Computed values

r²SCAN+rVV10 predicts that the (1 0 1) surface plane of lanthanum scandium antimonide (LaScSb) in No. 139 (outermost layer half a plane of La, subsurface Sc and, on the other side, outermost layer half a plane of La, subsurface Sb) has a mean specific surface energy of 1.24 J/m^2 and an azimuthally averaged mean surface stress (tensile > 0) of 1.3 N/m.

r²SCAN+rVV10 predicts that InGeTe in No. 166 has an E_exf per unit area of 16.0 meV/Å^2, an E_exf of 40 meV per atom and a monolayer ionization energy of 5.36 eV.

r²SCAN+rVV10 gives the (1 0 -1) surface plane of BaSn2O2(OH)2 in No. 11 (outermost layer H (out of OH), subsurface O (out of OH) and H) a calculated energy gap at the surface of 2.20 eV.

HSE06 gives the (0 0 1) surface plane of calcium magnesium tin oxide (CaMgSnO4) in No. 74 (outermost layer Sn2O4, subsurface Ca, from the bulk band edges) an IP of 7.27 eV.

r2SCAN predicts that the (0 0 1) surface plane of Sr3MgRh3 intermetallic in No. 63 (outermost layer Sr, subsurface Rh and, on the other side, outermost layer SrRh, subsurface Sr) has a mean specific surface energy of 0.88 J/m^2 and an azimuthally averaged mean surface stress (tensile > 0) of 0.2 N/m.

r2SCAN gives the (0 1 0) surface plane of La2Ti2SiO9 in No. 12 (outermost layer Ti (out of TiO4), subsurface 4 O (out of TiO4) and O) a surface energy σ of 1.31 J/m^2.

r2SCAN gives the (101) surface of ErRh3Si2 in Imma (ending in half a plane of Rh over 2 Si) an outward relaxation of surface Rh atoms relative to the slab center of -0.33 angstrom.

r2SCAN gives the (0001) surface of rhombohedral K2Sn2O3 in R-3m (ending in half a plane of K over Sn) an outward relaxation of surface K atoms relative to the slab center of -0.15 angstrom.